Calculated properties

crystal & case & method & remark & oxygen-17 quadrupolar coupling C_Q [MHz] \\
\hline
low-density a-InGaZnO$_4$ (ρ = 4.75 g/cm³) & O atom (bonded to 2 In and 1 Ga; 3.98 Å from the defect) at an O vacancy (charge +2; the missing O was bonded to 1 In, 1 Ga and 1 Zn; nearest metals In at 2.4 Å, Zn at 2.5 Å, Ga at 3.0 Å, Ga at 3.4 Å and Zn at 3.8 Å) & HSE06 on r2SCAN geometries & such values missed their lab check; a learned potential made the glass; includes a lasting rearrangement of the glass & 5.09 \\